Relaxed structures from a DFT study of interstitial Cu at the Ga core of the Frank partial of vacancy type in GaAs (F-43m)

They can include metastable forms and reference structures, such as a clean host or a free molecule. Learned potentials proposed many of the starting structures, and made any amorphous part.

The defect in the dipole's cell (As308CuGa308, charge -3), relaxed in r2SCAN:
617
Lattice="21.3215 -21.2769 -1.8854 20.0624 21.2769 1.9412 0 0 16.0337" pbc="T T T"
As 23.963 -11.867 0.049
Ga 26.281 -11.025 0.029
As 26.28 -8.571 0.031
Ga 21.707 -7.733 0.049
Ga 28.522 -7.568 0.012
As 33.082 -7.548 0.048
Ga 7.851 -6.627 0.044
As 21.72 -5.29 0.046
As 28.445 -5.16 0.032
Ga 24.026 -4.508 0.034
As 7.903 -4.158 0.03
As 35.267 -3.764 0.032
Ga 10.266 -3.603 -0.035
Ga 3.335 -2.953 0.029
As 24.199 -2.08 0.031
Ga 26.545 -1.257 -0.012
As 3.487 -0.467 0.041
As 19.104 -18.333 0.097
Ga 21.484 -17.573 0.097
As 21.579 -15.108 0.074
Ga 23.933 -14.329 0.061
Ga 16.952 -14.066 0.082
As 17.003 -11.604 0.072
Ga 19.349 -10.925 0.064
Ga 12.42 -10.38 0.082
As 19.381 -8.478 0.06
As 12.436 -7.926 0.09
Ga 14.807 -7.374 0.058
Ga 35.262 -6.288 0.063
As 14.842 -4.945 0.057
Ga 17.191 -4.322 0.061
Ga 30.55 -3.95 0.081
Ga 37.591 -2.857 0.053
As 17.252 -1.906 0.079
Ga 19.575 -1.177 0.052
Ga 12.697 -0.591 0.086
As 37.697 -0.34 0.05
Ga 14.965 2.108 0.21
As 12.607 1.737 0.861
Ga 9.474 7.562 1.789
As 7.354 6.183 1.938
As 14.098 7.633 1.924
As 9.529 10.009 1.872
As 16.305 11.01 1.949
Ga 11.707 11.279 1.931
Ga 27.454 -14.283 2.034
As 27.468 -11.786 2.038
Ga 29.683 -10.621 2.006
As 29.749 -8.169 2.025
Ga 25.139 -7.758 2.04
As 4.494 -3.829 2.03
Ga 6.88 -3.155 2.031
Ga 34.045 -2.999 2.025
As 20.7 -2.013 2.044
Ga 23.024 -1.262 2.018
As 7.164 -0.643 2.021
As 34.086 -0.291 2.029
Ga 4.801 0.323 2.019
Ga 38.939 0.455 2.045
As 23.008 1.172 2.036
Ga 25.333 1.925 2.034
Ga 18.535 2.087 2.05
As 4.96 2.823 2.009
Ga 7.368 3.614 2.016
As 25.318 4.343 2.021
As 18.547 4.517 2.037
Ga 27.664 4.917 2.019
Ga 20.837 5.297 2.018
As 34.656 6.583 2.028
As 27.724 7.36 2.009
As 20.848 7.738 1.988
Ga 30.093 7.901 2.029
Ga 23.164 8.475 1.993
Ga 16.34 8.572 1.961
As 30.112 10.354 2.01
As 23.183 10.922 1.98
Ga 25.521 11.607 1.99
Ga 18.604 11.864 1.964
As 25.552 14.057 1.978
As 18.624 14.32 1.954
Ga 20.96 15.106 1.965
As 21.03 17.567 1.957
As 22.674 -18.403 2.104
Ga 17.929 -17.483 2.1
As 25.112 -15.143 2.067
As 18.056 -15 2.084
Ga 20.415 -14.269 2.079
As 20.471 -11.806 2.068
As 13.534 -11.31 2.077
Ga 22.807 -11.037 2.055
Ga 15.889 -10.7 2.076
As 22.83 -8.583 2.053
As 15.914 -8.25 2.073
Ga 18.264 -7.612 2.064
As 8.945 -7.548 2.057
Ga 11.294 -6.946 2.063
Ga 31.917 -6.853 2.053
As 25.12 -5.315 2.051
As 18.291 -5.178 2.065
As 11.312 -4.464 2.066
Ga 20.609 -4.447 2.051
Ga 27.376 -4.379 2.066
As 31.898 -4.383 2.067
Ga 13.723 -4.107 2.06
As 27.636 -1.965 2.115
As 13.699 -1.714 2.065
Ga 16.079 -1.078 2.065
Ga 31.928 1.074 2.056
As 16.265 1.311 2.084
As 32.185 3.557 2.051
Ga 34.558 4.107 2.057
Ga 14.002 5.244 2.125
As 11.575 4.734 2.53
As 12.75 1.497 3.378
As 10.85 6.865 3.662
Ga 29.56 -1.711 3.778
Ga 12.908 8.242 3.916
As 12.905 10.661 3.944
As 17.491 17.602 3.944
As 19.962 20.878 3.95
Ga 26.272 -11.029 4.044
As 26.279 -8.574 4.044
As 12.432 -7.918 4.044
Ga 28.52 -7.577 4.029
As 28.508 -5.188 4.045
Ga 30.575 -3.874 4.046
Ga 3.341 -2.956 4.029
As 17.233 -1.906 4.048
Ga 19.548 -1.169 4.028
As 3.494 -0.471 4
Ga 1.152 0.398 3.996
As 30.551 0.49 4.021
Ga 35.345 0.511 4.032
Ga 21.874 2.011 4.035
Ga 15.05 2.101 4.021
As 8.551 2.619 4.043
As 35.616 3.061 4.044
Ga 3.74 3.658 3.996
As 28.738 4.094 4.047
As 21.923 4.448 4.028
Ga 24.235 5.182 4.034
Ga 17.441 5.336 4.041
As 31.197 6.959 4.033
Ga 33.56 7.508 4.034
As 24.273 7.618 3.998
As 17.444 7.767 3.984
Ga 26.611 8.273 3.991
Ga 19.738 8.581 3.995
As 26.634 10.712 3.989
As 19.745 11.03 3.973
Ga 29.003 11.27 4.008
Ga 15.134 11.745 3.961
Ga 22.069 11.796 3.981
As 15.147 14.216 3.951
As 22.11 14.254 3.971
Ga 24.46 14.973 3.983
Ga 17.45 15.129 3.957
Ga 19.853 18.397 3.96
As 19.1 -18.341 4.107
Ga 21.483 -17.58 4.109
As 21.574 -15.115 4.086
Ga 23.929 -14.334 4.075
Ga 16.927 -14.103 4.085
As 23.956 -11.871 4.062
As 16.987 -11.635 4.076
Ga 19.334 -10.946 4.072
Ga 12.419 -10.371 4.062
As 19.366 -8.498 4.068
Ga 21.691 -7.752 4.059
As 33.088 -7.517 4.065
Ga 14.799 -7.359 4.082
Ga 7.843 -6.619 4.059
Ga 35.274 -6.282 4.06
As 21.69 -5.312 4.06
As 14.825 -4.924 4.088
Ga 23.99 -4.535 4.056
Ga 17.178 -4.322 4.066
As 7.888 -4.148 4.061
As 35.275 -3.751 4.055
Ga 37.624 -2.857 4.063
As 24.043 -2.106 4.068
Ga 26.332 -1.303 4.065
Ga 12.703 -0.784 4.126
As 37.706 -0.352 4.055
Ga 8.238 0.121 4.145
As 26.392 1.101 4.056
As 19.568 1.261 4.079
As 15.179 4.49 4.085
Ga 31.122 4.494 4.065
Ga 10.257 -3.628 4.173
Ga 11.031 3.087 4.246
As 10.344 -1.211 4.811
Ga 28.614 1.786 4.801
Ga 9.557 7.33 5.784
As 9.594 9.868 5.827
As 7.344 6.15 5.9
As 14.005 7.491 5.947
Ga 11.7 11.279 5.94
Ga 27.49 -14.303 6.047
As 27.486 -11.802 6.034
Ga 29.72 -10.668 5.957
As 29.777 -8.201 6.001
Ga 25.147 -7.747 6.048
Ga 31.902 -6.787 6.046
As 25.151 -5.302 6.048
Ga 27.421 -4.356 6.044
As 4.462 -3.844 6.04
As 27.753 -1.942 6.036
Ga 22.896 -1.26 6.036
Ga 4.657 0.345 6.029
As 22.939 1.169 6.042
Ga 25.232 1.899 6.033
As 4.947 2.826 5.998
As 32.142 3.391 6.042
Ga 7.37 3.607 6.015
Ga 34.51 4.017 6.044
As 25.34 4.334 6.025
Ga 27.675 5.041 6.027
Ga 20.821 5.285 6.035
As 34.632 6.516 6.032
As 27.705 7.448 6.015
As 20.861 7.729 5.994
Ga 30.095 7.896 6.026
Ga 16.257 8.495 5.983
Ga 23.172 8.477 6
As 30.117 10.353 6.012
As 23.184 10.921 5.987
As 16.289 10.955 5.967
Ga 25.526 11.589 5.997
Ga 18.59 11.838 5.976
As 25.552 14.044 5.989
As 18.62 14.302 5.963
Ga 20.958 15.095 5.973
As 21.036 17.559 5.962
As 22.686 -18.402 6.115
Ga 17.92 -17.489 6.106
As 25.132 -15.143 6.074
As 18.049 -15.004 6.092
Ga 20.408 -14.271 6.086
As 20.469 -11.807 6.076
As 13.518 -11.299 6.076
Ga 22.805 -11.034 6.065
Ga 15.881 -10.721 6.077
As 22.834 -8.579 6.06
As 15.907 -8.278 6.073
As 8.957 -7.553 6.059
Ga 18.251 -7.625 6.07
Ga 11.343 -7.075 6.076
As 18.267 -5.193 6.07
As 11.397 -4.649 6.081
Ga 20.579 -4.46 6.057
As 31.885 -4.28 6.061
Ga 13.734 -4.003 6.095
Ga 6.825 -3.156 6.063
Ga 34.07 -2.978 6.061
As 20.598 -2.026 6.054
As 13.848 -1.562 6.133
Ga 16.2 -1.038 6.074
As 6.917 -0.627 6.083
As 34.128 -0.352 6.054
Ga 38.947 0.448 6.062
Ga 31.906 0.817 6.058
As 16.065 1.362 6.126
Ga 18.4 2.1 6.071
As 18.519 4.525 6.063
Ga 13.909 5.049 6.077
As 12.107 3.416 6.385
As 10.376 -1.175 7.338
Ga 28.604 1.785 7.282
As 10.701 6.855 7.841
Ga 12.841 8.176 7.941
As 12.883 10.63 7.948
Ga 26.285 -11.029 8.042
As 26.29 -8.577 8.044
Ga 28.546 -7.611 8.02
As 28.529 -5.214 8.021
Ga 23.983 -4.534 8.037
As 7.904 -4.157 8.048
Ga 10.267 -3.603 7.983
Ga 3.343 -2.953 8.045
As 24.019 -2.106 8.01
Ga 26.307 -1.311 7.984
Ga 8.327 0.219 7.962
Ga 1.152 0.399 8.035
As 26.38 1.097 8.012
As 19.572 1.257 8.048
As 8.58 2.827 8.044
As 35.607 3.045 8.046
Ga 3.76 3.658 8.004
As 28.729 4.097 8.015
As 21.929 4.449 8.037
Ga 31.118 4.466 8.028
Ga 24.237 5.186 8.014
As 31.194 6.939 8.021
Ga 33.551 7.51 8.023
As 24.269 7.62 8.012
As 17.46 7.758 7.979
Ga 26.608 8.27 8.033
Ga 19.749 8.576 7.99
As 26.63 10.709 8.012
As 19.751 11.024 7.98
Ga 28.996 11.269 8.008
Ga 15.113 11.74 7.959
Ga 22.072 11.79 7.99
As 15.141 14.225 7.954
As 22.105 14.246 7.98
Ga 24.45 14.962 7.987
Ga 17.454 15.122 7.965
As 17.498 17.596 7.956
Ga 19.866 18.4 7.965
As 19.989 20.881 7.957
As 19.103 -18.338 8.109
Ga 21.482 -17.575 8.109
As 21.578 -15.11 8.088
Ga 23.933 -14.329 8.074
Ga 16.937 -14.084 8.093
As 23.965 -11.868 8.064
As 16.991 -11.62 8.085
Ga 19.338 -10.939 8.078
Ga 12.417 -10.384 8.093
As 19.366 -8.493 8.074
As 12.431 -7.93 8.104
Ga 21.689 -7.749 8.061
As 33.064 -7.468 8.065
Ga 14.801 -7.379 8.072
Ga 7.852 -6.626 8.06
Ga 35.271 -6.276 8.072
As 21.685 -5.31 8.056
As 14.832 -4.95 8.073
Ga 17.179 -4.326 8.079
Ga 30.573 -3.859 8.072
As 35.276 -3.748 8.072
Ga 37.627 -2.861 8.076
As 17.223 -1.909 8.1
Ga 19.533 -1.173 8.079
Ga 12.702 -0.592 8.106
As 3.491 -0.467 8.058
As 37.705 -0.357 8.069
As 30.532 0.482 8.081
Ga 35.34 0.497 8.078
Ga 21.875 2.013 8.051
As 15.127 4.497 8.116
Ga 17.402 5.331 8.075
Ga 29.51 -1.711 8.22
Ga 14.968 2.098 8.23
Ga 10.73 4.358 8.153
As 12.608 1.736 8.881
Ga 9.476 7.568 9.805
As 27.612 -1.973 9.921
As 14.108 7.619 9.937
As 9.533 10.021 9.894
Ga 11.691 11.327 9.933
Ga 29.686 -10.618 10.034
As 29.758 -8.166 10.047
Ga 25.14 -7.758 10.046
As 25.124 -5.317 10.032
Ga 27.383 -4.386 9.993
As 4.495 -3.829 10.05
Ga 22.973 -1.254 10.042
As 7.165 -0.644 10.038
Ga 4.803 0.324 10.037
Ga 25.329 1.932 10.035
As 4.962 2.825 10.027
Ga 7.369 3.617 10.033
Ga 34.532 4.067 10.033
As 25.311 4.348 10.033
Ga 27.658 4.916 10.043
Ga 20.838 5.297 10.043
As 7.356 6.188 9.955
As 34.641 6.552 10.026
As 27.722 7.359 10.021
As 20.85 7.738 10.01
Ga 30.091 7.895 10.013
Ga 23.164 8.476 10.015
Ga 16.348 8.561 9.974
As 30.109 10.35 10.01
As 23.184 10.923 10
As 16.317 10.998 9.96
Ga 25.521 11.607 10.006
Ga 18.613 11.859 9.979
As 25.553 14.058 9.995
As 18.634 14.315 9.972
Ga 20.968 15.103 9.982
As 21.041 17.564 9.973
As 22.671 -18.402 10.12
Ga 17.945 -17.453 10.106
As 25.112 -15.142 10.082
As 18.069 -14.977 10.098
Ga 20.425 -14.257 10.093
Ga 27.454 -14.281 10.051
As 20.477 -11.797 10.082
As 27.469 -11.784 10.054
As 13.541 -11.302 10.086
Ga 22.811 -11.033 10.069
Ga 15.894 -10.693 10.088
As 22.831 -8.581 10.062
As 15.914 -8.245 10.088
As 8.946 -7.551 10.072
Ga 18.264 -7.61 10.08
Ga 11.295 -6.947 10.08
Ga 31.899 -6.786 10.089
As 18.285 -5.177 10.082
As 11.312 -4.465 10.085
Ga 20.601 -4.448 10.067
As 31.871 -4.291 10.094
Ga 13.723 -4.108 10.081
Ga 6.881 -3.156 10.05
Ga 34.063 -3.007 10.107
As 20.665 -2.013 10.065
As 13.7 -1.715 10.09
Ga 16.08 -1.081 10.099
As 34.074 -0.318 10.075
Ga 38.942 0.449 10.075
Ga 31.874 0.982 10.1
As 23.002 1.177 10.05
As 16.266 1.307 10.109
Ga 18.535 2.085 10.077
As 32.157 3.489 10.051
As 18.549 4.514 10.06
Ga 14.004 5.232 10.141
As 11.575 4.733 10.545
As 12.75 1.496 11.399
As 10.851 6.865 11.677
Ga 12.906 8.247 11.912
As 12.903 10.668 11.929
As 15.151 14.207 11.948
Ga 28.507 -7.539 12.027
Ga 35.275 -6.263 12.043
As 28.486 -5.146 12.008
Ga 24.014 -4.515 12.044
Ga 3.337 -2.956 12.045
As 24.118 -2.087 12.019
Ga 26.43 -1.27 11.993
As 3.493 -0.471 12.016
Ga 1.15 0.398 12.014
Ga 35.393 0.594 12.015
As 26.428 1.126 12.04
Ga 15.05 2.099 12.043
As 35.637 3.123 12.032
Ga 3.737 3.658 12.012
Ga 31.121 4.558 12.032
As 31.2 7.004 12.022
Ga 33.572 7.516 12.036
As 24.276 7.614 12.018
As 17.445 7.767 12.004
Ga 26.614 8.275 12.005
Ga 19.739 8.582 12.015
As 26.635 10.714 12.004
As 19.746 11.031 11.994
Ga 29.005 11.267 12.017
Ga 15.136 11.742 11.958
Ga 22.071 11.796 12.001
As 22.111 14.254 11.992
Ga 24.461 14.973 12.001
Ga 17.451 15.126 11.97
As 17.5 17.597 11.967
Ga 19.857 18.395 11.97
As 19.966 20.876 11.963
As 19.097 -18.327 12.121
Ga 21.479 -17.575 12.124
As 21.578 -15.109 12.101
Ga 23.931 -14.332 12.09
Ga 16.964 -14.053 12.1
As 23.957 -11.868 12.077
As 17.01 -11.596 12.091
Ga 26.271 -11.023 12.057
Ga 19.355 -10.921 12.087
Ga 12.428 -10.367 12.077
As 26.277 -8.568 12.053
As 19.382 -8.476 12.082
As 12.439 -7.914 12.061
Ga 21.706 -7.735 12.069
As 33.091 -7.54 12.059
Ga 14.806 -7.354 12.1
Ga 7.845 -6.624 12.076
As 21.711 -5.295 12.066
As 14.832 -4.919 12.108
Ga 17.187 -4.319 12.09
As 7.888 -4.152 12.079
Ga 30.546 -3.82 12.099
As 35.263 -3.766 12.096
Ga 37.578 -2.884 12.071
As 17.25 -1.903 12.082
Ga 19.571 -1.17 12.074
Ga 12.702 -0.785 12.148
As 37.71 -0.362 12.068
As 30.619 0.519 12.143
As 19.577 1.26 12.105
Ga 21.886 2.007 12.061
As 8.55 2.619 12.06
As 28.749 4.109 12.065
As 21.928 4.446 12.052
As 15.181 4.488 12.104
Ga 24.241 5.177 12.057
Ga 17.442 5.336 12.061
Ga 10.256 -3.629 12.191
Ga 8.238 0.121 12.163
Ga 11.03 3.087 12.262
As 10.343 -1.212 12.829
Ga 28.654 1.793 12.807
Ga 30.14 -1.682 13.094
Ga 9.555 7.329 13.801
As 9.592 9.862 13.849
As 7.341 6.148 13.917
Ga 11.702 11.276 13.926
Ga 29.684 -10.699 13.975
As 29.698 -8.255 14.016
Ga 27.388 -4.372 14.02
As 27.676 -1.97 13.952
Ga 4.654 0.344 14.046
Ga 25.269 1.884 14.041
As 4.943 2.825 14.015
Ga 7.367 3.607 14.032
As 25.361 4.325 14.042
Ga 27.689 5.056 14.044
As 34.675 6.587 14.045
As 13.999 7.501 13.952
As 27.711 7.46 14.031
As 20.862 7.729 14.015
Ga 30.1 7.913 14.036
Ga 16.252 8.504 13.996
Ga 23.175 8.474 14.02
As 30.122 10.365 14.026
As 23.185 10.92 14.007
As 16.281 10.963 13.978
Ga 25.527 11.588 14.015
Ga 18.583 11.843 13.992
As 25.552 14.043 14.008
As 18.613 14.306 13.983
Ga 20.952 15.097 13.99
As 21.03 17.561 13.98
As 22.68 -18.403 14.131
Ga 17.952 -17.442 14.129
As 25.125 -15.149 14.092
As 18.072 -14.966 14.109
Ga 20.426 -14.251 14.104
Ga 27.48 -14.315 14.065
As 20.479 -11.791 14.093
As 27.464 -11.821 14.052
As 13.534 -11.275 14.097
Ga 22.811 -11.026 14.082
Ga 15.898 -10.7 14.097
As 22.834 -8.574 14.076
As 15.922 -8.259 14.092
Ga 25.143 -7.749 14.06
As 8.961 -7.556 14.079
Ga 18.27 -7.609 14.089
Ga 11.346 -7.076 14.094
Ga 31.839 -6.992 14.065
As 25.132 -5.309 14.054
As 18.294 -5.178 14.089
As 11.4 -4.649 14.099
As 31.783 -4.612 14.076
Ga 20.612 -4.448 14.075
Ga 13.737 -4.002 14.114
Cu 34.026 -3.934 14.062
As 4.457 -3.844 14.058
Ga 6.822 -3.157 14.08
As 20.695 -2.018 14.078
Ga 23.032 -1.274 14.061
Ga 16.206 -1.037 14.1
As 6.914 -0.628 14.099
As 34.17 0.01 14.06
Ga 38.941 0.458 14.077
As 22.974 1.16 14.059
Ga 31.998 1.221 14.068
As 16.069 1.364 14.147
Ga 18.405 2.101 14.091
As 32.189 3.67 14.054
Ga 34.577 4.108 14.056
As 18.52 4.528 14.084
Ga 13.905 5.058 14.088
Ga 20.824 5.285 14.056
As 13.852 -1.561 14.154
As 12.107 3.421 14.4
Ga 33.025 -1.999 15.092
Ga 28.638 1.809 15.289
As 10.373 -1.176 15.355
Ga 30.579 -1.651 15.51
As 10.701 6.854 15.858
Ga 8.325 0.219 15.978
As 26.425 1.134 16.049
Ga 3.754 3.654 16.021
As 28.757 4.122 16.029
Ga 24.247 5.174 16.029
Ga 33.573 7.538 16.047
As 24.275 7.612 16.029
As 17.451 7.769 15.996
Ga 12.839 8.181 15.95
Ga 19.744 8.58 16.006
As 12.878 10.629 15.95
As 26.632 10.71 16.031
As 19.744 11.028 15.997
Ga 29 11.265 16.031
Ga 15.104 11.748 15.973
Ga 22.067 11.792 16.006
As 15.125 14.226 15.961
As 22.1 14.248 15.997
Ga 24.446 14.962 16.004
Ga 17.434 15.129 15.983
As 17.481 17.605 15.97
Ga 19.848 18.401 15.98
As 19.982 20.883 15.973
Ga 1.146 0.399 16.05
Ga 35.38 0.645 16.093
As 30.653 0.659 16.077
As 19.586 1.255 16.061
Ga 21.893 2.004 16.062
As 8.578 2.826 16.06
As 35.642 3.155 16.092
As 21.937 4.443 16.052
As 15.12 4.509 16.131
Ga 31.131 4.568 16.076
Ga 17.397 5.341 16.091
As 31.204 7.013 16.058
Ga 26.613 8.272 16.053
Ga 10.729 4.359 16.17
